r2SCAN ΔSCF on r2SCAN+rVV10 geometries run on amorphous HfO2 with a surface fluorine density of 6.7 nm⁻², surface Hf atom (bonded to 5 O and F, and to C of the adsorbate; 3.4 Å below the adsorbate-free surface's top heavy atom) beside intact adsorbed Ru(EtCp)2, coverage 0.84 per nm² (remark: its lab check passed, but had no case like this; one small patch, and a learned potential made the glass; the surface is metastable, as it has a lower form; its calibration, in a metal, may not carry over; less sure, as electrons probably drifted into a level that the hole pulls down; less sure for a transition metal in a compound) finished: binding energy E_b of the hafnium 4f7/2 level with respect to the vacuum level of the surface without adsorbates (calibrated to one measured line) = 22.45 eV